Compound & Symmetry & Theory & net spin moment [μB/atom] \\
\hline
KCl2F & R3m, No. 160 & r2SCAN+rVV10 & 0.0 \\
cubic spinel Zn2GeO4 & Fd-3m, No. 227 & HSE06 hybrid DFT & 0.0 \\
LaRu2Si2 & I4/mmm, No. 139 & r2SCAN meta-GGA & 0.0 \\
ScNbSnB2 & Amm2, No. 38 & r2SCAN meta-GGA & 0.0 \\